Simulation summary

Task: estimate the r2SCAN, from the Fermi surface result for orthorhombic ErNiAl₂ (Cmcm, no. 63).
Answer: average plasma frequency 4.01 eV

Task: estimate the r2SCAN, from the Fermi surface result for cubic Fe₂MoAl (Fm3̄m, no. 225).
Answer: average plasma frequency 4.21 eV

Q: What does r2SCAN, from the Fermi surface give for tetragonal LuCu₄Al₈ (I4/mmm, no. 139)?
A: The average plasma frequency is 4.49 eV.

Q: What does r2SCAN, from the Fermi surface give for cubic ZrRh₇ (Fm3̄m, no. 225)?
A: The average plasma frequency is 6.63 eV.

Q: What does r2SCAN, from the Fermi surface give for Co5Pt4 (I4/mmm)?
A: The average plasma frequency is 5.55 eV.

Task: estimate the r2SCAN, from the Fermi surface result for tetragonal NiCu₂Zn (P4/mmm, no. 123).
Answer: average plasma frequency 6.00 eV

Q: What does r2SCAN, from the Fermi surface give for orthorhombic MnCo₅Ga₆ (Immm, no. 71)?
A: The average plasma frequency is 2.82 eV.

Task: estimate the r2SCAN, from the Fermi surface result for tetragonal ScMn₄Al₈ (I4/mmm, no. 139).
Answer: average plasma frequency 2.66 eV

Task: estimate the r2SCAN, from the Fermi surface result for Mn3Al10 (P63/mmc).
Answer: average plasma frequency 2.15 eV

Task: estimate the r2SCAN, from the Fermi surface result for tetragonal LuIr₂Si (I4₁/amd, no. 141).
Answer: average plasma frequency 2.71 eV

Task: estimate the r2SCAN, from the Fermi surface result for Fe2Co3Al (Cmmm).
Answer: average plasma frequency 5.51 eV

Task: estimate the r2SCAN, from the Fermi surface result for osbornite (TiN).
Answer: average plasma frequency 7.86 eV
Experiment gives it a plasma energy of 7 eV.

Q: What does r2SCAN, from the Fermi surface give for tetragonal Rh₂MnSb?
A: The average plasma frequency is 5.45 eV.

Q: What does r2SCAN, from the Fermi surface give for tetragonal Ni₃Cu₂Al (P4mm, no. 99)?
A: The average plasma frequency is 3.50 eV.

Q: What does r2SCAN, from the Fermi surface give for trigonal Fe₂Co₃Ga (P3̄m1, no. 164)?
A: The average plasma frequency is 5.32 eV.

Task: estimate the r2SCAN, from the Fermi surface result for tetragonal TaNi₉Sb₂ (P4/mmm, no. 123).
Answer: average plasma frequency 2.33 eV

Task: estimate the r2SCAN, from the Fermi surface result for Fe4Co5 (I4/mmm).
Answer: average plasma frequency 6.80 eV

Task: estimate the r2SCAN, from the Fermi surface result for cubic ScCo (Pm3̄m, no. 221).
Answer: average plasma frequency 3.52 eV

Q: What does r2SCAN, from the Fermi surface give for cubic Fe₉Co₇ (Pm3̄m, no. 221)?
A: The average plasma frequency is 6.38 eV.

Task: estimate the r2SCAN, from the Fermi surface result for orthorhombic NbWSi (Pnma, no. 62).
Answer: average plasma frequency 4.01 eV

Q: What does r2SCAN, from the Fermi surface give for hexagonal CaCu₄Al₆ (P6̄m2, no. 187)?
A: The average plasma frequency is 4.72 eV.

Q: What does r2SCAN, from the Fermi surface give for HfCuSi (I4/mmm)?
A: The average plasma frequency is 4.41 eV.

Task: estimate the r2SCAN, from the Fermi surface result for triclinic Fe₂Co₁₃ (P1̄, no. 2).
Answer: average plasma frequency 6.53 eV

Q: What does r2SCAN, from the Fermi surface give for cubic CaRh (Pm3̄m, no. 221)?
A: The average plasma frequency is 6.31 eV.